Simulation summary

* CuInSn2(110) surface in P4/mmm, 11.3 Å thin film: AM05 density of states within about 0.2 eV of the Fermi level 0.487 states/eV per atom
* Sn8Ge7Si in P1, phosphorus dopant on a germanium site (site 6 of 7), 1 in every 14 substituted: r²SCAN lattice constant a 4.321 Å, lattice constant b 7.534 Å, lattice constant c 14.72 Å, mean distance from the doped site to its 4 nearest neighbours 2.539 Å, change in volume per atom -0.181 %